Computed values

When W₃MoSe₄Te₄ (space group Cm) (-1% axial strain in the [100] direction) is calculated with r²SCAN+D3(BJ), the calculated bandgap energy is 0.9 eV.
We ran MACE-MPA-0+D3(BJ) (machine-learned potential) on HfZr₂Pt₄Bi₄ (space group Aem2) and found that its incompressibility is 110 GPa.
We ran HSE06 on RbKOsO₂F₄ (space group Cm) (pressurized to 4 GPa) and found that its longest K–X distance (X = first-shell neighbor) is 3.175 Å and its ΔV/V_0 is -10.85 %.
We ran r²SCAN+D4 on GaSCl (space group Amm2) (+1.5% biaxial strain in the (001) plane) and found that its orientationally averaged effective hole mass (harmonic average) is 1.782 m_0, its E_strain is 2.381 meV atom⁻¹ and its mean biaxial stress (tension positive) is 1.124 GPa.
We ran r2SCAN on Mo₃Pt₅ (space group P4/mmm) and found that its lattice parameter a is 2.745 Å, its lattice constant c is 16.13 Å, its ρ is 17.25 g cm⁻³, its mean NN distance is 2.728 Å and its shortest interatomic distance involving Pt is 2.718 Å.
We ran optPBE-vdW on SiBiSe₃ (space group R-3) and found that its average volume per atom is 29 Å^3/atom.
When HfCoPdIn (space group P4₂/mmc) is calculated with BEEF-vdW (remark: doubtful), the electronic DOS in a window of about ±0.4 eV centered on the Fermi energy is 0.633 states/eV per atom, the spin polarization near the Fermi level is -6.09 % and the max. atomic spin moment m_s is 0.796 μB.
We ran PET-OMat-S (machine-learned potential) on ScPt₅As (space group P4/mmm) (lattice parameters set to YPt₅As values) and found that its incompressibility is 140 GPa.
We ran HSE06 on Al₅PtCo₂ (space group I4/mmm) and found that its incompressibility is 158 GPa.
When Li₂Lu₂Pd₂SnSi (space group R3m) is calculated with PET-OMat-S (machine-learned potential), the lowest optical phonon frequency at Γ (imaginary shown as negative) is 61.32 cm⁻¹.
When C₁₄H₁₄Cl₂ZnN₂O (space group P-1) is calculated with PBEsol+D3(BJ) (remark: doubtful), the orientationally averaged effective hole mass (harmonic average) is 2.267 m_0.
When LaTiNO₂ (space group Pmma) is calculated with PBEsol, the orientationally averaged effective hole mass (harmonic average) is 0.425 m_0.
We ran GW (G0W0 from PBE) on Rb5AgO2Se (space group P4/mmm) and found that its calculated bandgap energy is 2.6 eV.
When TaW2S6 (space group Cm) is calculated with LDA, the electronic DOS in a window of about ±0.2 eV centered on the Fermi energy is 0.309 states/eV per atom.
When MgPd₅Al₂ (space group I4/mmm) is calculated with PBEsol, the lowest optical phonon frequency at Γ (imaginary shown as negative) is 107.8 cm⁻¹.
We ran PBEsol+DMFT on MgCuZn₂O₄ (space group I-42m) (pressurized to 6 GPa) and found that its largest paramagnetic-state d-shell local moment at long times is 0.942 μB and its largest instantaneous d-shell magnetic moment is 0.975 μB.
When Ta₂NbMo₃ (space group I4/mmm) is calculated with r2SCAN, the lattice parameter a is 4.549 Å, the lattice constant c is 19.35 Å, the ρ is 12.32 g cm⁻³, the mean NN distance is 2.785 Å, the shortest bond length from Nb to its first coordination sphere is 2.786 Å and the longest Nb–X distance (X = first-shell neighbor) is 2.789 Å.
When Ba₃SrTi₄O₁₀ (space group I4/mmm) is calculated with r2SCAN, the magnetization M is 0.0 μB/atom.
We ran LDA on Nb₆MoCo (space group Pmmm) and found that its electronic DOS in a window of about ±0.2 eV centered on the Fermi energy is 0.795 states/eV per atom.
We ran r2SCAN on Y₆CoBiSb (space group P-6) (+3% equibiaxial strain in (10-10)) and found that its average volume per atom is 28 Å^3/atom.
When ScCuP₂Se₆ (space group P-31c) is calculated with HSE06+D3(BJ), the calculated bandgap energy is 1.7 eV.
We ran r2SCAN on Y6CdIn5 (space group Cmmm) and found that its average volume per atom is 26 Å^3/atom.
When elpasolite Rb₂NaNiF₆ is calculated with r2SCAN, the E_form is -2.7 eV/atom.
We ran HSE06 on Rb₂NaNF₆ (space group Fm-3m) and found that its CBM effective mass is 1.40 m_0.